Simulation summary

| compound | symmetry | functional | result |
|---|---|---|---|
| CsRbLi$_{2}$Cl$_{4}$ | Amm2, orthorhombic | HSE06 hybrid DFT | crystallographic density D$_{x}$ 2.708 g/cm^3; mean nearest-neighbour distance 2.639 angstrom; cell length a 7.355 angstrom; b 4.197 angstrom; unit cell dimension c 14.86 angstrom; average distance from Cl to its 2 nearest neighbors 2.395 angstrom |
| TiAlSi | P$\bar{6}$2m, hexagonal | r2SCAN meta-GGA | crystallographic density D$_{x}$ 3.813 g/cm^3; mean nearest-neighbour distance 2.504 angstrom; cell length a 6.605 angstrom; unit cell dimension c 3.560 angstrom; avg. NN distance at the Ti site (11 neighbors) 2.796 angstrom |
| MgPb2Ge2S5 | R3m | GGA-PBEsol | crystallographic density D$_{x}$ 5.788 g/cm^3; mean nearest-neighbour distance 2.721 angstrom; cell length a 3.905 angstrom; unit cell dimension c 48.50 angstrom; avg. NN distance at the Ge site (6 neighbors) 2.698 angstrom |
| Al$_{2}$Ga$_{2}$P$_{2}$AsSb | Pmm2, orthorhombic | HSE06 hybrid DFT | crystallographic density D$_{x}$ 4.073 g/cm^3; mean nearest-neighbour distance 2.434 angstrom; cell length a 4.022 angstrom; b 8.057 angstrom; unit cell dimension c 5.687 angstrom; average distance from Ga to its 4 nearest neighbors 2.468 angstrom |